NbBiO4 (space group I4_1/amd, tetragonal) by PET-OMAD-S (machine-learned potential) => compression modulus 117 GPa
Cu2AgPt (space group P4mm, tetragonal) by MACE-MPA-0 (machine-learned potential) => compression modulus 135 GPa
ZnAg2Sc3 (space group P4/mmm, tetragonal) by MACE-MPA-0 (machine-learned potential) => compression modulus 68 GPa
Al2CdSe3Te (space group P1, triclinic) by DFT-PBEsol => compression modulus 35 GPa
PtNi3Co2Sc6 (space group I4mm, tetragonal) by PET-OMat-S (machine-learned potential) => compression modulus 112 GPa
Ga2Ti6O (space group Fm-3m, cubic) by DFT-PBEsol => compression modulus 149 GPa
LiCs2OCl (space group P4/mmm, tetragonal) by PET-MAD-S 1.6 (machine-learned potential) => compression modulus 26 GPa
TiHf2Se3Te3 (space group P3m1, trigonal) by rVV10 => compression modulus 32 GPa